{"compound": "Fe₂PCl", "space_group": "P4mm", "system": "freestanding sheet, 2 ML", "method": "DFT-LDA", "DOS within ~0.2 eV of E_F [states/eV per atom]": 0.615, "spin polarization near E_F [%]": 1.65, "largest local magnetic moment (spin contribution) [μ_B]": 2.418}
{"compound": "phi-AgIn2", "space_group": "I4/mcm", "system": "(101) surface, 6.6 Å film", "method": "DFT (PBE)", "DOS within ~0.2 eV of E_F [states/eV per atom]": 0.508}
{"compound": "tetragonal germanium arsenide", "method": "AM05", "DOS within ~0.2 eV of E_F [states/eV per atom]": 0.275, "average electron speed at the Fermi level [10⁵ m/s]": 12.86}
{"compound": "HfZrSi₂", "system": "slab model of the (010) surface, slab thickness of about 11 Å, indexed in the ordered cell, Zr atoms nearest the surface replaced with Ta", "method": "DFT (PBEsol)", "DOS within ~0.2 eV of E_F [states/eV per atom]": 0.662}
{"compound": "hcp rhodium metal(0001) surface", "space_group": "P6₃/mmc", "system": "8.8 Å thick", "method": "DFT-LDA", "DOS within ~0.2 eV of E_F [states/eV per atom]": 2.078}
{"compound": "CsCl-type iron monoaluminide(110) surface", "system": "16.3 Å thick", "method": "DFT (PBE)", "DOS within ~0.2 eV of E_F [states/eV per atom]": 1.036, "spin polarization near E_F [%]": -58.14, "largest local magnetic moment (spin contribution) [μ_B]": 1.989}
{"compound": "osbornite (titanium nitride)", "system": "(110) surface plane, 8.9 Å thick", "method": "DFT (PBE)", "DOS within ~0.2 eV of E_F [states/eV per atom]": 0.383}
{"compound": "MgW(100) surface", "space_group": "Cmmm", "system": "11.8 Å thick", "method": "DFT (PBE)", "DOS within ~0.2 eV of E_F [states/eV per atom]": 0.792}